First-principles data

With optB88-vdW//rev-vdW-DF2, we obtain for (CH3)3CNH2* dissociation to (CH3)3CNH* + H* on F/Mo(110) with 10.7 F atoms/nm² (1.12 nm² cell) (remark: the same calculation in rev-vdW-DF2 missed its lab check on clean surfaces' barriers; the layer has a lower arrangement that the search missed; the layer rearranges into a higher form than its reference, and a lower one may exist; any barrier to entering the layer is left out) a transition-state energy referenced to the vapor-phase reactant of -0.58 eV.
With RPBE//rev-vdW-DF2, we obtain for the reaction Rh(Me-amd)(CO)2* → Rh(CO)2* + Me-amd* on Rh(111) precovered with 15.9 Zn per nm² (1.57 nm² cell, Me-amd: N,N'-dimethylacetamidinate) (remark: the saddle is mainly another motion than the bond's breaking) a transition-state energy referenced to the vapor-phase reactant of 0.72 eV and a transition-state destabilisation relative to the clean surface, both energies referenced to the gas (positive = less stable) of 1.31 eV.
Calculations on the reaction RuCl2(CO)3* → RuCl(CO)3* + Cl* on Ru(0001) precovered with 23.6 B per nm² (1.02 nm² cell) with optB88-vdW//rev-vdW-DF2 (remark: the same calculation in rev-vdW-DF2 missed its lab check on clean surfaces' barriers; the layer has a lower arrangement that the search missed; the saddle has no imaginary mode on a rigid slab; the search may have missed a lower arrangement of the layer; further bonds break past the saddle) yield a transition-state energy referenced to the vapor-phase reactant of -2.32 eV and a transition-state destabilisation relative to the clean surface, both energies referenced to the gas (positive = less stable) of 2.39 eV.
With r2SCAN+rVV10//rev-vdW-DF2, we obtain for IrCl3* dissociation to IrCl2* + Cl* on Zn/Ir(111) with 15.5 Zn atoms/nm² (1.03 nm² cell) (remark: the same calculation in rev-vdW-DF2 missed its lab check on clean surfaces' barriers) a transition-state energy referenced to the vapor-phase reactant of -4.04 eV and a transition-state destabilisation relative to the clean surface, both energies referenced to the gas (positive = less stable) of 0.62 eV.